## MgCuAgGeO4 (I-4)
LDA results
remark: doubtful: the cell and its end members may not have kept one structure
ΔE_mix vs. I-4 MgAg2GeO4 and I-4 MgCu2GeO4: 7.796 meV per atom